DFT results

Within r2SCAN+rVV10 with HSE06 band edges, hexagonal close-packed Os(10-11) on rhombohedral KBrO₃(11-20) (remark: this method failed a lab check: a barrier's change between two metals on one substrate) is found to have an n-type Schottky barrier of 2.12 eV and a p-type Schottky barrier of 2.66 eV.
monolayer MoSSe (Se side down) contacted by ZrSiSe was studied in r2SCAN+rVV10 with HSE06 band edges (remark: this method failed a lab check: a barrier's change between two contacts, against spectra), where its n-type Schottky barrier equals 1.321 eV and its p-type Schottky barrier equals 0.626 eV.
Within r2SCAN with HSE06 band edges, the Hf₂Ni–ZnSe(001) interface (remark: this method failed its lab check) is found to have an n-type Schottky barrier of 0.97 eV and a p-type Schottky barrier of 1.32 eV.
Within r2SCAN with HSE06 band edges, the Lu–SiGe(110) interface is found to have an n-type Schottky barrier of 0.48 eV and a p-type Schottky barrier of 0.56 eV.
monoclinic MoO₂(100) on hexagonal InGaO₃(0001) was studied in r2SCAN+rVV10 with HSE06 band edges (remark: this method failed a lab check: a barrier's change between two metals on one substrate), where its n-type Schottky barrier equals -0.42 eV and its p-type Schottky barrier equals 3.72 eV.
Within r2SCAN with HSE06 band edges, the LaSi₂–ZnTe(001) interface (remark: this method failed a lab check: a barrier's change between two contacts on one III–V crystal; this method failed a lab check: a barrier's change between two nitrides or other such compounds on Si or Ge) is found to have an n-type Schottky barrier of 0.61 eV and a p-type Schottky barrier of 1.35 eV.
Within r2SCAN+rVV10 with HSE06 band edges, hexagonal Cr₂AlC(0001) on stannite-type Cu₂CdGeTe₄(110) (remark: this method failed a lab check: a barrier's change between two metals on one substrate) is found to have an n-type Schottky barrier of 0.10 eV and a p-type Schottky barrier of 0.42 eV.
the RhBi–GaN(000-1) interface was studied in r2SCAN with HSE06 band edges (remark: this method failed its lab check), where its n-type Schottky barrier equals 2.05 eV and its p-type Schottky barrier equals 1.11 eV.
the V₃B₂–AlAs(001) interface was studied in r2SCAN with HSE06 band edges (remark: this method failed its lab check), where its n-type Schottky barrier equals 0.54 eV and its p-type Schottky barrier equals 1.46 eV.
Within r2SCAN+rVV10 with HSE06 band edges, monolayer GaTe contacted by Hf(0001) (remark: the sheet didn't stay whole; this method failed a lab check: a barrier's change between two contacts, against spectra) is found to have an n-type Schottky barrier of 0.73 eV and a p-type Schottky barrier of 1.392 eV.
Within r2SCAN with HSE06 band edges, the CoSi–3C-SiC(100) interface (remark: this method failed its lab check) is found to have an n-type Schottky barrier of 0.39 eV and a p-type Schottky barrier of 1.83 eV. When CoSi on SiC (α) is measured, the Schottky barrier for electrons is 1.05 eV (n-type, polycrystalline silicide contact).
Within r2SCAN with HSE06 band edges, the AuCu–β-Ga₂O₃(010) interface (remark: this method failed its lab check) is found to have an n-type Schottky barrier of 1.24 eV and a p-type Schottky barrier of 2.95 eV.
the Ru–AlN(0001) interface was studied in r2SCAN with HSE06 band edges (remark: this method failed its lab check), where its n-type Schottky barrier equals 3.34 eV and its p-type Schottky barrier equals 2.27 eV.
Within r2SCAN+rVV10 with HSE06 band edges, P42/mnm CoGa3(100) on Pbcn MgTe2O5(110) (remark: this method failed a lab check: a barrier's change between two metals on one substrate) is found to have an n-type Schottky barrier of 1.47 eV and a p-type Schottky barrier of 1.80 eV.
amorphous Zn0.6Ho0.4O1.2 on monolayer MoSe2 was studied in r2SCAN with hybrid band edges (remark: a learned potential made the glass; this method failed its lab check; 4f levels left out), where its CBM of Zn₀.₆Ho₀.₄O₁.₂ relative to MoSe₂ equals 1.346 eV and its VBM of MoSe₂ relative to Zn₀.₆Ho₀.₄O₁.₂ equals 1.004 eV.
Fm-3m Ir(111) on P42/mnm MgTa2O6(101) was studied in r2SCAN+rVV10 with HSE06 band edges (remark: this method failed a lab check: a barrier's change between two metals on one substrate), where its n-type Schottky barrier equals 1.06 eV and its p-type Schottky barrier equals 3.38 eV.
ZrOs2 on GaN(000-1) was studied in r2SCAN with HSE06 band edges (remark: this method failed its lab check), where its n-type Schottky barrier equals 1.22 eV and its p-type Schottky barrier equals 1.93 eV.
Ta5Si3 on β-Ga2O3(100) was studied in r2SCAN with HSE06 band edges (remark: this method failed its lab check), where its n-type Schottky barrier equals 0.40 eV and its p-type Schottky barrier equals 3.78 eV.
the CaGe₂–ZnO(10-10) interface was studied in r2SCAN with HSE06 band edges (remark: this method failed its lab check), where its n-type Schottky barrier equals -0.14 eV and its p-type Schottky barrier equals 2.64 eV.
CoSi2 on Si(110), with segregated Pt was studied in r2SCAN with HSE06 band edges (remark: this method failed its lab check), where its n-type Schottky barrier equals 0.60 eV and its p-type Schottky barrier equals 0.52 eV.
body-centered cubic Mo(110) on cubic SrTiO₃(110) was studied in r2SCAN+rVV10 with HSE06 band edges (remark: this method failed a lab check: a barrier's change between two metals on one substrate), where its n-type Schottky barrier equals 0.14 eV and its p-type Schottky barrier equals 3.19 eV.
Within r2SCAN+rVV10 with HSE06 band edges, monolayer GaS contacted by Pd(110) (remark: this method failed a lab check: a barrier's change between two contacts, against spectra) is found to have an n-type Schottky barrier of 1.129 eV and a p-type Schottky barrier of 2.145 eV.
Within r²SCAN, O interstitial at the CoSi₂/Si interface with CoSi₂(110) ∥ Si(110) (1.59×10¹⁴ atoms/cm²) (remark: an idealized interface; this method failed its lab check) is found to have an n-type Schottky barrier height of 0.32 eV and a Schottky barrier height to p-type material, φ_Bp of 0.46 eV.
the interface between Re(0001) and BeAl₂O₄(100) was studied in r2SCAN+rVV10 with HSE06 band edges, where its n-type Schottky barrier equals 4.74 eV.